PBEsol run on Sr4BiP2 [I-42d], La substituting for Sr, 1 in 16 finished: lattice constant a = 9.479 Å, lattice constant c = 9.385 Å, mean distance from the doped site to its 8 nearest neighbours = 3.288 Å, change in volume per atom = -0.161 %
HSE06 run on La6BiSb3Te2 [P-1, triclinic] finished: density of states within about 0.4 eV of the Fermi level = 0.304 states/eV per atom
N12 run on titanium niobium aluminum nitride Ti3NbAl2N2 [P3m1, trigonal], Sn atom occupying a Ti lattice site (Sn_{Ti}) (site 1 of 3), 1 of 12 replaced finished: density of states within about 0.4 eV of the Fermi level = 0.461 states/eV per atom
r²SCAN run on Ti2Rh3Cu intermetallic [P-3m1, trigonal], neutral Cu-site vacancy (V_{Cu}), 36 atoms per supercell, pure elements as reference finished: formation energy = 1.21 eV
r²SCAN run on LaYGa2Al2 intermetallic [P-3m1, trigonal], neutral La-site vacancy (V_{La}), 24 atoms per supercell, pure elements as reference finished: formation energy = 4.36 eV
PET-OMat-S (machine-learned potential) run on HfNiGa intermetallic [P-62m, hexagonal], Li atom occupying a Ga lattice site (Li_{Ga}), 1 of 9 replaced finished: substitution energy = 1.18 eV
GW (G0W0@HSE06) run on barium calcium arsenide BaCaAs2 [P-6m2, hexagonal] finished: calculated band gap = 0.86 eV
r²SCAN+SOC run on Sr2MgGa3Sn4 intermetallic [P-4m2, tetragonal], neutral Mg antisite on the Sr site (Mg_{Sr}), 30 atoms per supercell, pure elements as reference (remark: doubtful: it includes the strain energy of another functional's geometry) finished: formation energy = 2.54 eV
PBEsol run on gold cobalt sulfide AuCoS2 [R-3m, rhombohedral], (10-10) surface, 3.8 Å thick finished: calculated band gap = 0.00 eV
LDA run on Co2FeAl [Fm-3m], Ti substituting for Co, 1 in 16 (remark: doubtful) finished: density of states within about 0.4 eV of the Fermi level = 0.717 states/eV per atom, spin polarisation near the Fermi level = -30.53 %, net spin moment of the cell = 34.48 μB, largest spin moment on one atom = 2.576 μB
r²SCAN run on CdInSbS(11-20) surface [R3m, rhombohedral], 8.8 Å thick finished: ionization potential = 5.34 eV
r²SCAN run on Au5Ag6Cu intermetallic [Immm, orthorhombic] finished: density of states within about 0.4 eV of the Fermi level = 0.258 states/eV per atom
PET-OMat-S+D3(BJ) (machine-learned potential) run on Sr3SSe2(11-20) surface [P-3m1, trigonal], 8.7 Å thick finished: surface energy = 0.91 J/m²
PBEsol run on CePtBi [F-43m], (110) surface, 9.6 Å film finished: work function = 3.35 eV
SCAN+rVV10 run on SrAg2Al2 [I4/mmm], (100) surface, 6.5 Å film finished: work function = 3.44 eV
PBEsol run on IrCo4Ag3 intermetallic [P3m1, trigonal] finished: transverse speed of sound in a polycrystal = 2.347 km/s, elastic Debye temperature = 331.1 K
r²SCAN+SOC run on Mg5Pt3 intermetallic [I4/mcm, tetragonal], (101) surface, 9.4 Å thick finished: work function = 3.68 eV
vdW-DF-cx run on ScSbSe3 [P2_1/m, monoclinic], freestanding sheet, 2-layer finished: electron affinity = 4.72 eV
r²SCAN+rVV10 run on yttrium copper fluoride YCuF6 [R-3, rhombohedral], Ag atom occupying a Cu lattice site (Ag_{Cu}), 1 of 4 replaced finished: net spin moment of the cell = 4 μB, largest spin moment on one atom = 1.269 μB
rev-vdW-DF2 run on Ti2PtSe6 [P-31m] finished: bulk modulus = 34 GPa
PET-OMAD-S (machine-learned potential) run on Sc3Zn2Ga [P-3m1], neutral Zn vacancy, 36-atom cell, from the pure elements finished: formation energy = 1.44 eV
LDA run on niobium sulfide NbS [P3m1, trigonal] finished: density of states within about 0.4 eV of the Fermi level = 0.596 states/eV per atom
r²SCAN run on Mg2HgZn2Te5 [Imm2], (100) surface, 8.9 Å film finished: calculated smallest direct gap = 2.128 eV
PBEsol run on L12 Ni3Fe, Cr atom occupying a Ni lattice site (Cr_{Ni}), 1 of 24 replaced (remark: doubtful) finished: density of states within about 0.4 eV of the Fermi level = 0.915 states/eV per atom, spin polarisation near the Fermi level = -53.02 %, net spin moment of the cell = 34 μB, largest spin moment on one atom = 2.864 μB
PBEsol run on Ag3In4Sn [P3m1], Cd substituting for In (next to 3 Ag and 9 In), 1 in 16 finished: substitution energy = -0.07 eV
LDA run on CaZn2Al2 intermetallic [Cmme, orthorhombic], Ge atom occupying an Al lattice site (Ge_{Al}) (5-fold site), 1 of 12 replaced finished: density of states within about 0.4 eV of the Fermi level = 0.324 states/eV per atom
HSE06 run on copper indium aluminum oxide Cu2InAlO4 [Pmma, orthorhombic], Mg atom occupying a Cu lattice site (Mg_{Cu}) (site 1 of 2), 1 of 8 replaced (remark: doubtful: it includes the strain energy of another functional's geometry) finished: substitution energy = -0.47 eV
LDA run on NaLiTeF6 [P312] finished: mean electron effective mass = 1.65 electron masses
PBEsol run on Cu4C4N4TeSeS2 [Cm, monoclinic] finished: volume = 18.7 Å³ per atom
PBEsol run on ScNbRuRh intermetallic [F-43m, cubic], neutral Sc antisite on the Rh site (Sc_{Rh}), 32 atoms per supercell, pure elements as reference finished: formation energy = 1.62 eV
HSE06 run on BaCaPt3Cu intermetallic [R3m, rhombohedral] finished: density of states within about 0.4 eV of the Fermi level = 0.399 states/eV per atom, shear modulus (Hill average) = 38.84 GPa, Young's modulus (Hill average) = 103.5 GPa, Poisson's ratio (Hill average) = 0.333, longitudinal speed of sound in a polycrystal = 3.647 km/s, transverse speed of sound in a polycrystal = 1.825 km/s
r²SCAN+rVV10 run on CaScTaIr2 intermetallic [I-4m2, tetragonal] finished: density of states within about 0.2 eV of the Fermi level = 0.680 states/eV per atom